DFT results

Formula; Space group; Theory; Remark; Result
indium telluride InTe; Immm; DFT-PBEsol; -; "G_VRH 25.92 GPa; Hill Young's modulus EH 66.29 GPa; largest normal-mode wavenumber at the simulation cell's Brillouin-zone center 159.9 cm^-1; νH 0.279; longitudinal sound velocity vl (polycrystalline) 3.483 km/s; shear sound speed (polycrystalline) 1.929 km/s"
Al-Cu-Ir compound Al₄CuIr; I422; PET-OMAD-S (machine-learned potential); -; "G_VRH 16.88 GPa; Hill Young's modulus EH 48.46 GPa; largest normal-mode wavenumber at the simulation cell's Brillouin-zone center 347.3 cm^-1; νH 0.435"
magnesium cobalt manganese oxide MgCoMn₃O₈; P6₃mc; SevenNet-l3i5 (machine-learned potential); not the ground state; "G_VRH 50.39 GPa; Hill Young's modulus EH 133.7 GPa; stiffness matrix element C11 239.5 GPa; stiffness matrix element C12 113.1 GPa; stiffness matrix element C13 81.37 GPa; stiffness matrix element C33 158.8 GPa"
Cu2ZnHfSe4; I-4; PET-OMAD-S (machine-learned potential); -; "G_VRH 16.01 GPa; Hill Young's modulus EH 44.53 GPa; stiffness matrix element C11 81.28 GPa; stiffness matrix element C12 60.46 GPa; stiffness matrix element C13 60.95 GPa; stiffness matrix element C33 83.24 GPa"
V4GaGeC2; P-6m2; PET-OMat-S (machine-learned potential); -; "G_VRH 116.3 GPa; Hill Young's modulus EH 284.1 GPa; stiffness matrix element C11 306.3 GPa; stiffness matrix element C12 90.93 GPa; stiffness matrix element C13 111.2 GPa; stiffness matrix element C33 289.8 GPa"
S₄TeZn₅; I4̄; SevenNet-l3i5 (machine-learned potential); -; "G_VRH 25.36 GPa; Hill Young's modulus EH 67.12 GPa; stiffness matrix element C11 90.69 GPa; stiffness matrix element C12 46.07 GPa; stiffness matrix element C13 53.11 GPa; stiffness matrix element C33 84.54 GPa"
cesium rubidium thallium bromide CsRb₃TlBr₅; P1; DFT (r2SCAN); -; "G_VRH 6.32 GPa; Hill Young's modulus EH 16.46 GPa; largest normal-mode wavenumber at the simulation cell's Brillouin-zone center 106.9 cm^-1; Cs₄TlBr₅–Rb₄TlBr₅ mixing energy (I4 endmembers as reference) 4.213 meV per atom; νH 0.302; longitudinal sound velocity vl (polycrystalline) 2.386 km/s"
Ir-Ni-Pt compound Ir₂NiPt₂; R3̄m; PET-OMat-S (machine-learned potential); -; "G_VRH 114.5 GPa; Hill Young's modulus EH 299.8 GPa; stiffness matrix element C11 442.4 GPa; stiffness matrix element C12 197.0 GPa; stiffness matrix element C13 166.2 GPa; stiffness matrix element C33 422.4 GPa"
CoNiW2P4; P-3m1; SevenNet-0 (machine-learned potential); -; "G_VRH 38.32 GPa; Hill Young's modulus EH 107.3 GPa; stiffness matrix element C11 190.9 GPa; stiffness matrix element C12 162.1 GPa; stiffness matrix element C13 164.8 GPa; stiffness matrix element C33 288.0 GPa"
lead gold iodide Pb₂AuI₇; P1̄; DFT-PBEsol; -; "G_VRH 7.82 GPa; Hill Young's modulus EH 19.75 GPa; νH 0.263; longitudinal sound velocity vl (polycrystalline) 1.923 km/s; shear sound speed (polycrystalline) 1.091 km/s; Debye temperature ΘD from the average sound velocity 107.5 K"
In₅P₃Sb₂; R3m; PET-OMAD-S (machine-learned potential); -; "G_VRH 23.22 GPa; Hill Young's modulus EH 60.78 GPa; stiffness matrix element C11 85.75 GPa; stiffness matrix element C12 36.53 GPa; stiffness matrix element C13 33.18 GPa; stiffness matrix element C33 99.43 GPa"
K2In2As2O; C2/m; DFT-PBEsol; -; "G_VRH 17.40 GPa; Hill Young's modulus EH 43.38 GPa; largest normal-mode wavenumber at the simulation cell's Brillouin-zone center 564.4 cm^-1; νH 0.247; longitudinal sound velocity vl (polycrystalline) 3.420 km/s; shear sound speed (polycrystalline) 1.983 km/s"
Y-Cu-Pb compound YCu₂Pb; Fm3̄m; PET-OMAD-S (machine-learned potential); -; "G_VRH 27.47 GPa; Hill Young's modulus EH 74.00 GPa; stiffness matrix element C11 105.9 GPa; stiffness matrix element C12 67.96 GPa; stiffness matrix element C44 35.18 GPa; νH 0.347"
platinum telluride PtTe₂; Pa3̄; DFT (r2SCAN); -; "G_VRH 28.89 GPa; Hill Young's modulus EH 79.02 GPa; stiffness matrix element C11 138.2 GPa; stiffness matrix element C12 80.17 GPa; stiffness matrix element C44 28.79 GPa; νH 0.368"
RbKNa2MgZn3P4; Cm; DFT-PBEsol; -; "G_VRH 18.73 GPa; Hill Young's modulus EH 46.18 GPa; largest normal-mode wavenumber at the simulation cell's Brillouin-zone center 343.9 cm^-1; K₂Na₂MgZn₃P₄–Rb₂Na₂MgZn₃P₄ mixing energy (Fmm2 endmembers as reference) 2.486 meV per atom; νH 0.233; longitudinal sound velocity vl (polycrystalline) 4.075 km/s"
Ga₂MgS₂Te₂; C2; PET-OMAD-S+D3(BJ) (machine-learned potential); -; "G_VRH 20.09 GPa; Hill Young's modulus EH 51.49 GPa; νH 0.281; longitudinal sound velocity vl (polycrystalline) 3.806 km/s; shear sound speed (polycrystalline) 2.099 km/s; Debye temperature ΘD from the average sound velocity 237.8 K"
Ni-Ag compound NiAg₈; I4/mmm; MACE-MPA-0 (machine-learned potential); -; "G_VRH 29.06 GPa; Hill Young's modulus EH 78.57 GPa; stiffness matrix element C11 136.2 GPa; stiffness matrix element C12 48.93 GPa; stiffness matrix element C13 78.97 GPa; stiffness matrix element C33 108.1 GPa"
Cl₆FH₂La₃; Cm; HSE06+D3(BJ); -; "G_VRH 20.15 GPa; Hill Young's modulus EH 50.52 GPa; largest normal-mode wavenumber at the simulation cell's Brillouin-zone center 1148 cm^-1; LaHCl₂–LaFCl₂ mixing energy (R3m endmembers as reference) 2.304 meV per atom; νH 0.254"
Mn-In-Sn compound MnInSn; Pmmm; PET-OMat-S (machine-learned potential); -; "G_VRH 25.64 GPa; Hill Young's modulus EH 60.22 GPa; largest normal-mode wavenumber at the simulation cell's Brillouin-zone center 209.8 cm^-1; νH 0.174; longitudinal sound velocity vl (polycrystalline) 2.988 km/s; shear sound speed (polycrystalline) 1.877 km/s"
CdS₃SeZn₃; Amm2; Stillinger-Weber (force field); -; "G_VRH 36.44 GPa; Hill Young's modulus EH 94.97 GPa; largest normal-mode wavenumber at the simulation cell's Brillouin-zone center 449.1 cm^-1; νH 0.303; longitudinal sound velocity vl (polycrystalline) 5.294 km/s; shear sound speed (polycrystalline) 2.814 km/s"
CN₂TaZr₂; Imm2; PET-OMAD-S (machine-learned potential); -; "G_VRH 139.9 GPa; Hill Young's modulus EH 355.4 GPa; νH 0.270; longitudinal sound velocity vl (polycrystalline) 6.781 km/s; shear sound speed (polycrystalline) 3.804 km/s; Debye temperature ΘD from the average sound velocity 557.6 K"
Rh-Pd-Zn-Ga compound RhPdZnGa; F4̄3m; MACE-MPA-0 (machine-learned potential); -; "G_VRH 41.45 GPa; Hill Young's modulus EH 114.5 GPa; stiffness matrix element C11 183.0 GPa; stiffness matrix element C12 148.0 GPa; stiffness matrix element C44 72.81 GPa; νH 0.381"
Mo-Ta-W compound MoTa₂W₃; P4/mmm; EAM (force field); -; "G_VRH 114.9 GPa; Hill Young's modulus EH 299.8 GPa; stiffness matrix element C11 388.9 GPa; stiffness matrix element C12 188.1 GPa; stiffness matrix element C13 188.2 GPa; stiffness matrix element C33 397.1 GPa"
AsNbPTa; Cm; PET-MAD-S 1.6 (machine-learned potential); -; "G_VRH 97.89 GPa; Hill Young's modulus EH 244.2 GPa; largest normal-mode wavenumber at the simulation cell's Brillouin-zone center 382.1 cm^-1; Nb₂AsP–Ta₂AsP mixing energy (Cm endmembers as reference) 0.607 meV per atom; νH 0.248; longitudinal sound velocity vl (polycrystalline) 5.555 km/s"